Computed values

r²SCAN+D4 run on Nb3Se4 (space group P63/m) finished: volumetric mass density = 6.48 g/cm3, formation energy ΔEcp relative to the most competing phases = -41 meV atom⁻¹, N(EF) = 0.45 per eV per atom
DD-r²SCANH with spin-orbit coupling run on CaBi2Nb2O9 (space group Cmc21) finished: calculated energy gap = 4.43 eV [observed: band gap = 3.46 eV (orthorhombic)]
r²SCAN run on Co2 Ge3 Sc3 (space group Cmcm) finished: bandwidth of hyperbolic dispersion = 0.00 eV, metric chroma (C*) = 4, color coordinate L* = 73, CIELAB red–green component = 3, colour coordinate b* = 2, smallest eigenvalue of the plasma frequency tensor = 1.07 eV
r²SCANh run on chalcopyrite BeSnAs2 finished: εs = 12.4